{"compound": "aqueous half-reaction [CeF6]²⁻ + e⁻ ⇌ [CeF6]³⁻", "method": "PBE0-D3(BJ)/SMD//B3LYP-D4 with no outer waters and a literature proton hydration energy", "remark": "the same calculation in ωB97M-V/SMD missed its lab check; the method's mean absolute error on like measurements is 0.38 V", "standard-state reduction potential referenced to SHE [V]": -0.49}